DFT results

Formula  Symmetry  System  Functional  Remark  Result
SbNiF6  R-3  at 4.5 GPa  BLYP+SOC  -  near-Fermi-level density of states (DOS, window half-width ≈ 0.2 eV) 0.298 states/eV per atom; maximum atom-resolved spin moment 1.487 μ_B; largest absolute orbital contribution to an atom's magnetic moment 0.124 μ_B
TiV2N  P4/nmm, tetragonal  -  DFT-r2SCAN  -  near-Fermi-level density of states (DOS, window half-width ≈ 0.2 eV) 0.715 states/eV per atom; VRH shear modulus G 79.41 GPa; E_Hill 213.3 GPa; elastic constant C11 356.3 GPa; elastic constant C12 174.4 GPa; elastic constant C13 150.8 GPa
BaRh3Pb2  P6/mmm, hexagonal  on the lattice of BaRh3Sn2  DFT-HSE06  -  near-Fermi-level density of states (DOS, window half-width ≈ 0.2 eV) 0.244 states/eV per atom
La3Au2  P4/mbm, tetragonal  -  LDA (VWN)  -  near-Fermi-level density of states (DOS, window half-width ≈ 0.2 eV) 1.202 states/eV per atom
La2Pt4InCd3  P-4m2, tetragonal  -  AM05  doubtful  near-Fermi-level density of states (DOS, window half-width ≈ 0.2 eV) 0.548 states/eV per atom
Hf2CrMn  Fm-3m, cubic  -  DFT-PBEsol  -  near-Fermi-level density of states (DOS, window half-width ≈ 0.2 eV) 1.122 states/eV per atom; mean carrier speed at the Fermi energy 3.399 10⁵ m/s; spin polarization near EF -69.00 %; maximum atom-resolved spin moment 1.706 μ_B
Sc2Te  P63mc  -  DFT-PBEsol  -  near-Fermi-level density of states (DOS, window half-width ≈ 0.2 eV) 1.369 states/eV per atom
Y3Ru2Pb  P4/mmm, tetragonal  -  WC  -  near-Fermi-level density of states (DOS, window half-width ≈ 0.2 eV) 0.606 states/eV per atom
AgCuPS4  I-4, tetragonal  -  WC  -  near-Fermi-level density of states (DOS, window half-width ≈ 0.2 eV) 0.660 states/eV per atom
NiAl2  C2/m, monoclinic  +1.5% biaxial strain in the (100) plane  LDA (VWN)  -  near-Fermi-level density of states (DOS, window half-width ≈ 0.2 eV) 0.412 states/eV per atom
Pb2NbO4  I4/mmm, tetragonal  -  DFT (LDA)  -  near-Fermi-level density of states (DOS, window half-width ≈ 0.2 eV) 0.377 states/eV per atom
HfZr2Se3Te2S  Cm  -  rev-vdW-DF2  -  near-Fermi-level density of states (DOS, window half-width ≈ 0.2 eV) 0.182 states/eV per atom
Pd2Cu3Au3  P2/m, monoclinic  -  DFT-r2SCAN  -  near-Fermi-level density of states (DOS, window half-width ≈ 0.2 eV) 0.406 states/eV per atom
Pt6GeSi2  Fmmm, orthorhombic  +1.6% biaxial strain in the (001) plane  rSCAN  -  near-Fermi-level density of states (DOS, window half-width ≈ 0.2 eV) 0.249 states/eV per atom
Mg4PdZn2  R-3m, rhombohedral  -  DFT-r2SCAN  -  near-Fermi-level density of states (DOS, window half-width ≈ 0.2 eV) 0.291 states/eV per atom; VRH shear modulus G 24.76 GPa; E_Hill 64.89 GPa; elastic constant C11 107.9 GPa; elastic constant C12 49.49 GPa; elastic constant C13 22.70 GPa
Mg2ZnAl  P63/mmc, hexagonal  -  MS-PBEl  -  near-Fermi-level density of states (DOS, window half-width ≈ 0.2 eV) 0.332 states/eV per atom